[AFQMC on cohesion (against r2SCAN+rVV10)] AlIn2AsSe3 (#8): correction by AFQMC to the cohesive energy = -0.07 eV per atom
[r2SCAN] Ga3Sr6O (#36): largest atomic moment = 0.39 μB, magnetisation = 0.00 T, size of the spin polarisation at Fermi level = 0.00 %, lead of parallel spins over the best other order = -22 meV per magnetic atom
[r2SCAN+rVV10] sulvanite-type Cu3VTe4 (P-43m): volume = 25.0 Å³/atom
[r2SCAN+DMFT at 600 K with a fixed double counting] TiNi2 (I4/mmm): magnetic ions' share of the states at the poorer edge of the gap by DMFT, taken as 0 if there is no gap or a wide band sets it = 0.00 %